Simulation summary

[r2SCAN] Sr3Cu4Ga2 (C2/m): mean Bader charge on strontium atoms = 1.28 e, mean Bader charge on copper atoms = -0.64 e, mean Bader charge on gallium atoms = -0.64 e
[r2SCAN] ScRh3B (Pm-3m): σ_abs/V for a small spherical nanoparticle in water at λ = 400–700 nm = 9.6 μm²/μm³, σ_abs/V for a small spherical nanoparticle in water at λ = 700–1350 nm = 3.3 μm²/μm³
[r2SCAN] orthorhombic BaGaNO (Pca21): elastic stiffness C11 = 169 GPa, elastic stiffness C12 = 46.7 GPa, elastic stiffness C13 = 76.7 GPa, elastic stiffness C22 = 151 GPa, elastic stiffness C23 = 38.9 GPa, elastic stiffness C33 = 225 GPa
[r2SCAN] La2Ni4PtSb3 (P-4m2): D_calc = 9.17 g/cm³